DFT results

When InAl3(BO3)4 in R32 is calculated with r2SCAN, the electron Frohlich coupling is 2.18, the electron polaron binding is 178 meV, the electron polaron mass is 0.88 m_e, the hole Frohlich coupling is 10.3 and the mean longitudinal polar phonon is 80 meV.

We ran r2SCAN on Lu2MoO6 in I-42m and found that its electron Frohlich coupling is 5.45, its electron polaron binding is 337 meV, its hole Frohlich coupling is 4.85, its hole polaron binding is 296 meV and its mean longitudinal polar phonon is 56 meV.

We ran r²SCAN+rVV10 and r²SCAN on cesium dichloroiodide in R-3m and found that its electron Frohlich coupling is 5.17, its electron polaron binding is 92 meV, its hole Frohlich coupling is 5.56 and its mean longitudinal polar phonon is 18 meV.

When orthorhombic SZO in Pnma is calculated with r2SCAN, the electron Frohlich coupling is 2.54, the electron polaron binding is 194 meV, the electron polaron mass is 1.2 m_e and the mean longitudinal polar phonon is 74 meV.

We ran r2SCAN on Ag2GeS3 in Cc and found that its electron Frohlich coupling is 0.393, its electron polaron binding is 11 meV, its electron polaron mass is 0.18 m_e, its hole Frohlich coupling is 0.879, its hole polaron binding is 24 meV and its mean longitudinal polar phonon is 27 meV.

When silver bismuth sulfide in R-3m is calculated with r2SCAN, the electron Frohlich coupling is 0.749, the electron polaron binding is 19 meV, the electron polaron mass is 0.32 m_e, the hole Frohlich coupling is 0.801, the hole polaron binding is 21 meV and the hole polaron mass is 0.36 m_e.

When LiSAF (LiSAF) is calculated with r2SCAN, the electron Frohlich coupling is 4.81, the electron polaron binding is 253 meV, the electron polaron mass is 2.1 m_e, the hole Frohlich coupling is 22.0 and the mean longitudinal polar phonon is 49 meV.

We ran r2SCAN on Na2Y2B2TeO10 in P21/c and found that its electron Frohlich coupling is 2.77, its electron polaron binding is 181 meV, its electron polaron mass is 1.3 m_e and its mean longitudinal polar phonon is 63 meV.

We ran r2SCAN on SrMg3(CO3)4 in R32 and found that its electron Frohlich coupling is 7.10 and its mean longitudinal polar phonon is 44 meV.

When Y2MgSnO6 in R3 is calculated with r2SCAN, the electron Frohlich coupling is 1.78, the electron polaron binding is 133 meV, the electron polaron mass is 0.67 m_e and the mean longitudinal polar phonon is 73 meV.

We ran r2SCAN on actinium oxychloride in P4/nmm and found that its electron Frohlich coupling is 2.53, its electron polaron binding is 111 meV, its electron polaron mass is 0.88 m_e and its mean longitudinal polar phonon is 43 meV.

When CaSbAsO6 in P-31c is calculated with r2SCAN, the electron Frohlich coupling is 1.82, the electron polaron binding is 130 meV, the electron polaron mass is 0.62 m_e, the hole Frohlich coupling is 5.83 and the mean longitudinal polar phonon is 70 meV.

When Cr2TiO8 in C2/c is calculated with r²SCAN+rVV10 and r²SCAN, the electron Frohlich coupling is 5.40, the electron polaron binding is 378 meV and the mean longitudinal polar phonon is 65 meV.

When SrLa2O4 in Fd-3m is calculated with r2SCAN, the electron Frohlich coupling is 2.38, the electron polaron binding is 145 meV, the electron polaron mass is 0.82 m_e and the mean longitudinal polar phonon is 59 meV.

We ran r2SCAN on AgRhSnS4 in Imma and found that its electron Frohlich coupling is 0.346, its electron polaron binding is 8.6 meV, its electron polaron mass is 0.37 m_e, its hole Frohlich coupling is 0.622, its hole polaron binding is 16 meV and its hole polaron mass is 0.89 m_e.

When dysprosium oxysulfate in C2/c is calculated with r2SCAN, the electron Frohlich coupling is 3.54, the electron polaron binding is 209 meV, the electron polaron mass is 2.6 m_e, the hole Frohlich coupling is 6.31 and the mean longitudinal polar phonon is 56 meV.